Calculated properties

PbNbO3 (space group Pm-3m)
functional: PBEsol
bulk modulus: 196 GPa

Ag<sub>2</sub>InGaTe<sub>4</sub> (space group I-4)
functional: r²SCAN
bulk modulus: 44 GPa

In<sub>8</sub>N<sub>5</sub>Sb<sub>3</sub> (space group Pm)
functional: PET-MAD-S 1.6 (machine-learned potential)
bulk modulus: 55 GPa

NaLiGa2Te4 (space group P-421m)
functional: PET-MAD-S 1.6 (machine-learned potential)
remark: doubtful: it relaxed to a cell whose proportions differ from the given one's by over 8%
bulk modulus: 26 GPa

Sc<sub>2</sub>AlY<sub>3</sub>N<sub>6</sub> (space group P2/m)
functional: PET-OMat-S (machine-learned potential)
bulk modulus: 168 GPa

AgTaW<sub>2</sub> (space group Cmm2)
functional: PET-OMat-S (machine-learned potential)
bulk modulus: 191 GPa

cubic BaZrO3 (space group Pm-3m), started as P4mm
functional: rigid-ion Morse (force field)
bulk modulus: 180 GPa

Ti3C2Ta (space group P63/mmc)
functional: PBEsol
bulk modulus: 189 GPa

Ge<sub>7</sub>Si (space group Pmn2<sub>1</sub>)
functional: PBEsol
bulk modulus: 71 GPa

Hg<sub>3</sub>ZnS<sub>2</sub>Se<sub>2</sub> (space group I4/mmm)
functional: PET-OMAD-S (machine-learned potential)
bulk modulus: 73 GPa

Si (silicon)
functional: LDA
bulk modulus: 93 GPa
measured: bulk modulus = 99 GPa (experimental reference value)

fcc Ir (space group Fm-3m)
functional: PBEsol
bulk modulus: 392 GPa
measured: bulk modulus = 355 GPa (fcc)

ZrSSe (space group P3m1)
functional: rev-vdW-DF2
bulk modulus: 37 GPa

Ga<sub>4</sub>Se<sub>3</sub>S (space group P3m1)
functional: PET-MAD-S 1.6+D3(BJ) (machine-learned potential)
bulk modulus: 36 GPa

MgO (magnesium oxide)
functional: PET-MAD-S 1.6 (machine-learned potential)
bulk modulus: 163 GPa
measured: bulk modulus = 160 GPa (periclase, isothermal)

WSiC2 (space group P3m1)
functional: PET-OMat-S (machine-learned potential)
bulk modulus: 217 GPa